DFT results

tetragonal Ga₂GeTe in I4̄2d, tetragonal, +3% biaxial strain parallel to (001) / DFT-LDA (remark: without LO-TO splitting) / ω_max(Γ) 279 cm^-1
tetragonal GeSiS₄ in I4̄, tetragonal / DFT (PBEsol) / volume 22.6 Å³/atom
Y2HfO5 in Cmcm / HSE06 hybrid DFT / calculated band-gap energy 5.81 eV
monoclinic SnIn₂HgI₄ in C2/m, monoclinic / r2SCAN meta-GGA / formation energy per atom -0.57 eV per atom
trigonal Y₃As₂Bi in P3̄m1, trigonal / HSE06 hybrid DFT (remark: without LO-TO splitting) / ω_max(Γ) 208 cm^-1
InScB2N4 in I-42m / r2SCAN meta-GGA / volume 9.7 Å³/atom
monoclinic Zr₄Se₃S₅ in Cm, monoclinic / DFT-LDA / directionally averaged hole effective mass (harmonic mean) 0.269 m_0
tetragonal GaNiPt₂ in P4/mmm, tetragonal, +2.25% [001]/[100] shear strain / DFT (PBEsol) / density of states within about 0.2 eV of the Fermi energy 0.813 states/eV per atom / average electron speed at the Fermi level 2.900 10⁵ m/s / spin polarization ratio near the Fermi energy -10.14 % / max. atomic spin moment ms 0.351 μ_B / total energy per atom referenced to zero strain 2.255 meV/atom / shear stress σs 2.304 GPa